{"compound": "WMoIrRh", "space_group": "Pmmm", "method": "r2SCAN+SOC", "density of states within about 0.4 eV of the Fermi energy [states/eV per atom]": 0.523}
{"compound": "Y2Pt3CuGa4", "space_group": "P-4m2, No. 115", "system": "neutral interstitial Y, 30-atom supercell", "method": "HSE12s", "density of states within about 0.4 eV of the Fermi energy [states/eV per atom]": 0.391}
{"compound": "Sc3AsS2", "space_group": "Immm, No. 71", "method": "r2SCAN+rVV10", "density of states within about 0.4 eV of the Fermi energy [states/eV per atom]": 0.439}
{"compound": "ScRh2CoB", "space_group": "P4/mmm", "system": "neutral Sc-on-Co antisite, 30-atom cell", "method": "HSE06 hybrid DFT", "density of states within about 0.4 eV of the Fermi energy [states/eV per atom]": 0.234, "spin polarisation near the Fermi level [%]": -3.35, "total magnetic moment per cell [Bohr magnetons]": 7.346, "max. atomic spin moment ms [Bohr magnetons]": 1.710}